Compound & Case & Theory & Remark & Core-level C 1s binding-energy shift (relative to C bonded to H, O and C in gaseous butanal, after adding the adsorbate-free surface's work function) [eV] & Initial-state part of the C 1s shift (relative to C bonded to H, O and C in gaseous butanal, after adding the adsorbate-free surface's work function) [eV] & Final-state (screening) part of the C 1s shift (relative to C bonded to H, O and C in gaseous butanal, after adding the adsorbate-free surface's work function) [eV] \\
\hline
Ru(0001), with a full layer of H in fcc hollows & C atom (in C4H9O; bonded to 2 H, O and C) of reacted butanal (turned into C4H9O (with H from the slab, on Ru)), coverage 0.99 per nm² & r2SCAN ΔSCF on r2SCAN+rVV10 geometries & not checked against measurements; other products may be lower & -2.77 & -0.09 & -2.68 \\